Within r2SCAN+rVV10, the (11-23) facet of Pd3Cu2Au4Sn (space group R-3m) is found to have a vacuum work function of 4.9 eV.
Within PBEsol, the (010) facet of HfSi (space group Cmcm) is found to have a vacuum work function of 4.5 eV.
Within r²SCAN, the (10-13) facet of TbNiP (space group P63/mmc) (NM calculation) is found to have a vacuum work function of 3.0 eV.
The (001) facet of ZrAl2Si (space group Pmma) was studied in r²SCAN, where its vacuum work function equals 3.8 eV.
The (001) facet of V2Tc2Si (space group I4/mmm) was studied in r²SCAN, where its vacuum work function equals 5.1 eV.
Within r²SCAN, the (10-1) facet of MnFeCo (space group P21/m) is found to have a vacuum work function of 4.0 eV.
Within r2SCAN+rVV10, the (001) facet of In5Te4Se4 (space group P2/m) is found to have a vacuum work function of 4.9 eV.
The (110) facet of δ′-LiAl3 (space group Pm-3m) was studied in r²SCAN, where its vacuum work function equals 4.0 eV.
The (210) facet of Ni2CuAl (space group Fm-3m) was studied in r²SCAN, where its vacuum work function equals 4.5 eV.
The (11-20) surface of Ta7Fe6 (space group R-3m) was studied in r²SCAN, where its vacuum work function equals 4.3 eV.
The (10-12) facet of Nd3Y2Ge3 (space group P63/mcm) was studied in r²SCAN, where its vacuum work function equals 3.3 eV.
Within r²SCAN, the (001) facet of ScPt5Ge (space group P4/mmm) is found to have a vacuum work function of 4.8 eV.
The (110) facet of RhAl2 (space group I4/mmm) was studied in r²SCAN, where its vacuum work function equals 4.6 eV.
Within r²SCAN, the (211) facet of ZrFe4P2 (space group P42/mnm) is found to have a vacuum work function of 4.3 eV.
Within r²SCAN, the (10-11) facet of Ni9RuCu2 (space group P-3m1) is found to have a vacuum work function of 4.7 eV.
The (100) facet of Zr4NbGe3 (space group I4/mcm) was studied in r²SCAN, where its vacuum work function equals 3.9 eV.
Within r²SCAN, the (100) facet of Mn2Os3Si (space group Cmcm) is found to have a vacuum work function of 4.9 eV.
The (11-20) facet of LaGe2 (space group P6/mmm) was studied in r2SCAN+rVV10, where its vacuum work function equals 3.5 eV.
Within r²SCAN, the (110) facet of ScNiAl (space group Imma) (NM calculation) is found to have a vacuum work function of 3.8 eV.
Within r2SCAN+rVV10, the (11-23) facet of Pb3Te4 (space group R-3m) is found to have a vacuum work function of 4.7 eV.
Within r²SCAN, the (041) facet of CrB-type HfAl (space group Cmcm) is found to have a vacuum work function of 4.4 eV.
Within r2SCAN+rVV10, the (0001) facet of Cs2Au (space group P-3m1) is found to have a vacuum work function of 2.1 eV.
The (100) facet of K2Ag3In (space group Pmma) was studied in r²SCAN, where its vacuum work function equals 3.0 eV.
The (101) surface of CoN2 (space group Pnnm) was studied in r²SCAN, where its vacuum work function equals 4.3 eV.